Computed values

| Formula | Space group | Functional | Result |
|---|---|---|---|
| Ca8Mg2Ir | C2/m, no. 12 | r2SCAN | R at λ = 450 nm 52 %; R at λ = 550 nm 59 %; R at λ = 633 nm 63 %; R at λ = 650 nm 64 % |
| Tl2PuTa3O12 | R-3m, no. 166 | r2SCAN | magnitude of the Pu spin magnetic moment with spin-orbit coupling 1.08 Bohr magnetons |